1. α-cristobalite SiO2(101) at a surface chlorine coverage of 4.9 nm⁻², C atom (in CH3; bonded to 3 H, and to Si of the surface) of reacted AlMe3 (split into C2H6AlCl (with Cl from the slab, with no bond to the surface) and CH3 (on Si)), coverage 0.61 per nm²: HSE06 ΔSCF on r2SCAN+rVV10 geometries (remark: its lab check passed, but had no case like this; other products may be lower) binding energy Eb of the carbon 1s level with respect to the vacuum level of the surface without adsorbates (calibrated to one measured line) 289.71 eV
2. monoclinic HfO2 with a fluorinated (001) face carrying bridging fluorine at an areal density of 7.6 nm⁻², C atom (bonded to H and 3 F) of intact adsorbed CHF3, coverage 0.95 per nm²: HSE06 ΔSCF on r2SCAN+rVV10 geometries (remark: its lab check passed, but had no case like this; one of several forms of this termination; the surface is metastable, as it has a lower form; less sure, as electrons probably drifted into a level that the hole pulls down) binding energy Eb of the carbon 1s level with respect to the vacuum level of the surface without adsorbates (calibrated to one measured line) 298.48 eV